Computed values

MgCdS2 (Cm)
functional: hybrid DFT (HSE06)
density: 3.465 g/cm^3
average nearest-neighbor distance: 2.475 Å
cell length a: 13.26 Å
length of lattice vector b: 8.190 Å
unit cell dimension c: 9.706 Å
lattice angle β of the conventional cell: 133.0 °